Calculated properties

At the HSE06 level, the ($\bar{2}$03) twin interface in beta-Ga$_2$O$_3$ (remark: not checked against measurements; may depend on the cell's size) shows a grain boundary energy of 0.970 J/m². At the harmonic transition-state theory on RPBE//rev-vdW-DF2 level, the decomposition of surface-bound SiClN(CH$_3$)$_2$ to surface-bound N(CH$_3$)$_2$ and SiCl on silicon-terminated C54-TiSi$_2$(111) (remark: a lower minimum than the products' lies just after the saddle) shows a log10 of the backward rate constant in s⁻¹ (300 °C, per site at unit coverages) of 10.3. According to r2SCAN, a nearest-neighbor Si$_{\mathrm{Ge}}$–Sn$_{\mathrm{Ge}}$ pair in diamond-cubic germanium [Fd$\bar{3}$m, No. 227] (at the measured lattice, charge 0) (remark: such values missed their lab check; one k-point can split like atoms by about 0.3 eV) has an initial-state Ge 2p binding-energy shift from the perfect crystal (mean over 3 atoms 3.0 Å from the defect's centre) of -0.04 eV, an initial-state Ge 2p binding-energy shift from the perfect crystal (mean over 3 atoms 3.3 Å from the defect's centre) of -0.13 eV, an initial-state Ge 2p binding-energy shift from the perfect crystal (mean over 5 atoms 4.1 Å from the defect's centre) of 0.03 eV and an initial-state Ge 2p binding-energy shift from the perfect crystal (mean over 3 atoms 5.0 Å from the defect's centre) of -0.01 eV. According to RPBE on rescaled r2SCAN geometries, a free-standing 2.35 nm diameter [100] nanowire of aluminium [Fm$\bar{3}$m, No. 225] (109 atoms per repeat) has a density of states at the Fermi level of 0.457 states/(eV atom). According to r2SCAN with semicore states, an O atom (bonded to 3 In and 1 Ga at 1.93 to 2.31 Å) in In-Ga-Zn oxide (amorphous, 3:1:2 metal atomic ratio) (defect-free, quenched sample 5) (remark: such values missed their lab check; a learned potential made the glass) has a quadrupole coupling C_Q of ¹⁷O of -2.60 MHz. According to r2SCAN+rVV10, B2H6 adsorbed on Si(100)-p(2×2) (bare surface, buckled dimers) (1.18 nm² cell) has a change in the cell's dipole moment on adsorption (positive if its positive end points outward) of 0.25 e Å, a zero-point correction to the adsorption energy of 0.01 eV and a harmonic entropy of adsorption (250 °C, 1 bar) of -134 J/(mol K). At the TASK on r2SCAN geometries level, F-43m InAs containing 5.6×10²⁰ cm⁻³ of Cd_In defects (3.12% of In sites) (periodic array of neutral dopants, at the undoped r2SCAN+rVV10 lattice, no spin-orbit coupling) (remark: not checked against measurements) shows a Fermi level below the valence band edge (undoped host with as many holes in rigid bands) of 0.188 eV and a density of states at the Fermi level (undoped host with as many holes in rigid bands) of 4.5e+21 per eV per cm³. According to DD-r2SCAN, the Ti$_{\mathrm{i}}$ defect in monoclinic hafnium(IV) oxide [P2$_1$/c, No. 14] (net spin 0 μB at charge +4 and 1 μB at charge +3) (remark: the host also self-traps holes; such values missed their lab check) has an emission width at 0 K (hole capture at charge +3) of 0.51 eV. According to r2SCAN-D4//ωB97X-D3(BJ), the gas-phase dissociative ionization e⁻ + C3F6 → CF3CCF2⁺ (rearranged) + F + 2 e⁻ (parent molecule: hexafluoropropene) has a thermochemical threshold energy at 0 K of 12.59 eV. At the transition-state theory on r2SCAN+rVV10 level, the reaction Ti-O + H2 → Ti-H + H-O of one molecule with one Ti-O bond in non-crystalline TiO$_2$ (at one 1.83 Å bond picked for a low transition state, with the attacked Ti bonded to 6 O, and the leaving O to 2 Ti at an angle of 146° to the bond) (remark: not checked against measurements; a learned potential made the glass; other bonds change too; the search is unsure in glasses with a metal; reducing the cations instead may be far more favourable; the attacked bond doesn't fully break; a higher saddle may lie on the way; no tunnelling or back reaction) shows a log10 of the rate constant in s⁻¹ (once the molecule is beside the bond, 400 °C) of 6.1, a log10 of the rate per bond in s⁻¹ (in equilibrium with the gas at 1 bar, 400 °C) of -2.8, a log10 of the rate constant in s⁻¹ (once the molecule is beside the bond, 900 °C) of 8.6 and a log10 of the rate per bond in s⁻¹ (in equilibrium with the gas at 1 bar, 900 °C) of 1.1. At the vdW-DF2 level, AlEt3 adsorbed on Ru(0001), with a quarter layer of O in hcp hollows (2×2) (coverage 0.99 per nm², intact) (remark: not checked against measurements; counts from the monomer, though the vapour can be largely dimers) shows an adsorption energy (negative if bound) of -1.74 eV. At the HSE06 ΔSCF on r2SCAN+rVV10 geometries level, a surface O atom (bonded to Si, and to Zr of the adsorbate; 0.3 Å below the adsorbate-free surface's top heavy atom) beside the adsorbed product of the step O-Zr(NMe2)3* → O-ZrH(NMe2)2* + MeN=CH2 (earlier: Zr(NMe2)4 binds at O-H and loses NMe2 as HNMe2) on (101) face of alpha-cristobalite SiO$_2$ carrying 4.9 hydroxyls per square nanometre as single silanols (coverage 0.61 per nm²) (remark: its lab check passed, but had no case like this; the product may have lower forms) shows a core-level O 1s binding energy (from the vacuum level of the adsorbate-free surface, calibrated to one measured line) of 536.39 eV and a core-level O 1s binding-energy shift (relative to the substrate's own line) of -1.57 eV. At the RPBE level, the C11b WSi2(110) / 7.1 N atoms per nm² / C11b WSi2(110) junction (listed from the bottom up, close-packed rows parallel) (remark: the same calculation in r2SCAN missed its lab check; an idealized interface; a lower structure may exist) shows a work of separation (at the weakest cut) of 2.40 J/m². According to HISS, interstitial O in amorphous InGaZnO4 (cooled at 270 K/ps) (at a site where it rests at charge 0 as a peroxide ion, with O bonded to Zn at 2.00 Å, In at 2.09 Å, and O bonded to In at 2.12 Å, Zn at 2.27 Å, Zn at 2.32 Å) (remark: a learned potential made the glass; not checked against measurements, and a related check on crystals missed; a single hole may be bound too weakly; one site in one model; includes a lasting rearrangement of the glass) has a transition level below conduction band (0/-1) of 1.55 eV, a transition level below conduction band (-1/-2) of 1.36 eV, a transition level above valence band (0/-1) of 1.59 eV and a transition level above valence band (-1/-2) of 1.78 eV. At the HSE06 (partly with r2SCAN force constants) + T-matrix and Boltzmann transport level, Si on Al's site in zinc-blende AlAs [F-43m] (charge +1, no free-carrier scattering, 1e20 defects/cm³) (remark: the same calculation in r2SCAN missed its lab check on dopants that give free carriers) shows a mean phonon-defect scattering rate from the mass change alone (0.5 THz) of 3.4e-06 ns⁻¹, a mean phonon-defect scattering rate from the mass change alone (1 THz) of 6.1e-05 ns⁻¹, a mean phonon-defect scattering rate from the mass change alone (1.5 THz) of 0.00038 ns⁻¹, a mean phonon-defect scattering rate from the mass change alone (2 THz) of 0.0018 ns⁻¹, a mean phonon-defect scattering rate from the mass change alone (3 THz) of 0.019 ns⁻¹ and a mean phonon-defect scattering rate from the mass change alone (4 THz) of 0.018 ns⁻¹. At the LDA level, monoclinic (P21/c) HfO2 with Gd on 6.25% of the cation sites, Ti on 3.12% of the cation sites and compensating vacancies on 1.56% of the O sites (stress-free, one quasi-random Hf29Gd2TiO63 cell) (remark: not checked against measurements) shows a shortest edge of the pseudocubic cell of 5.080 Å, a middle edge of the pseudocubic cell of 5.150 Å and a longest edge of the pseudocubic cell of 5.225 Å.